First-principles data

non-crystalline Ge39Si15Se46 was studied in r²SCAN+D3 (remark: a learned potential made the glass), where its formation energy equals -0.133 eV/atom.
Within r²SCAN, amorphous Si53La47 oxide (remark: a learned potential made the glass) is found to have a formation energy of -3.326 eV/atom.
Within r²SCAN+D3, non-crystalline Ge21As9Te47.6Se22.4 (remark: a learned potential made the glass) is found to have a formation energy of 0.002 eV/atom.
amorphous Al62Si31Ta7 oxide was studied in r²SCAN (remark: a learned potential made the glass), where its formation energy equals -3.028 eV/atom.
amorphous Ge25Si7Te68 was studied in r²SCAN+D3 (remark: a learned potential made the glass), where its formation energy equals 0.048 eV/atom.
Within r²SCAN, non-crystalline 65SiO2-35MgO (mol%) (remark: a learned potential made the glass) is found to have a formation energy of -2.910 eV/atom.
Within r²SCAN, non-crystalline Si0.84Ta0.16O1.04N0.693 (remark: a learned potential made the glass) is found to have a formation energy of -2.039 eV/atom.
non-crystalline Ge34Sb16Te42Se8 was studied in r²SCAN+D3 (remark: a learned potential made the glass), where its formation energy equals 0.012 eV/atom.
Within r²SCAN, non-crystalline Si0.58Al0.24Y0.18O1.634N0.104 (remark: a learned potential made the glass) is found to have a formation energy of -2.991 eV/atom.
Within r²SCAN, amorphous Si89Al11 oxynitride with 30% N (remark: a learned potential made the glass) is found to have a formation energy of -2.279 eV/atom.
Within r²SCAN, non-crystalline 69.3SiO2-30.7Al2O3 (mol%) (remark: a learned potential made the glass) is found to have a formation energy of -2.974 eV/atom.
amorphous Si17Se83 was studied in r²SCAN+D3 (remark: a learned potential made the glass), where its formation energy equals -0.166 eV/atom.
amorphous Si46La43Al11 oxide was studied in r²SCAN (remark: a learned potential made the glass), where its formation energy equals -3.329 eV/atom.
Within r²SCAN, non-crystalline Si0.81Mg0.19O1.362N0.299 (remark: a learned potential made the glass) is found to have a formation energy of -2.523 eV/atom.
Within r²SCAN+D3, non-crystalline Ge20Si9S71 (remark: a learned potential made the glass) is found to have a formation energy of -0.327 eV/atom.
Within r²SCAN, non-crystalline 80SiO2-20SrO (mol%) (remark: a learned potential made the glass) is found to have a formation energy of -3.000 eV/atom.
non-crystalline Si0.68Y0.19La0.13O1.141N0.466 was studied in r²SCAN (remark: a learned potential made the glass), where its formation energy equals -2.605 eV/atom.
non-crystalline 47.7SiO2-38.6SrO-13.6Al2O3 (mol%) was studied in r²SCAN (remark: a learned potential made the glass), where its formation energy equals -3.131 eV/atom.
amorphous Si83Sc9Ti8 oxynitride with 9% N was studied in r²SCAN (remark: a learned potential made the glass), where its formation energy equals -2.789 eV/atom.
non-crystalline Si0.75Ta0.16Ti0.09O1.062N0.679 was studied in r²SCAN (remark: a learned potential made the glass), where its formation energy equals -2.098 eV/atom.
Within r²SCAN+D3, non-crystalline Ge17Ga15S68 (remark: a learned potential made the glass) is found to have a formation energy of -0.360 eV/atom.
non-crystalline 49.6La2O3-18.5Al2O3-31.9SiO2 (mol%) was studied in r²SCAN (remark: a learned potential made the glass), where its formation energy equals -3.450 eV/atom.
non-crystalline 61.3MgO-31.2SiO2-7.5Al2O3 (mol%) was studied in r²SCAN (remark: a learned potential made the glass), where its formation energy equals -2.938 eV/atom.
Within r²SCAN, non-crystalline Si0.59Al0.27Y0.14O1.35N0.296 (remark: a learned potential made the glass) is found to have a formation energy of -2.717 eV/atom.